Q: What does r2SCAN meta-GGA give for C at the coincidence boundary between Ru (0001) and TiN (001) (most stable interstitial site, one solute atom per 1.01 nm², matched at 16:11 surface cells, rotated by 4.3°, TiN strained by 3.1% and -0.2%) (remark: not checked against measurements; an idealized interface, with no sites tried inside the TiN)?
A: The E_seg relative to an interstitial site in bulk Ru (negative if bound) is -1.04 eV.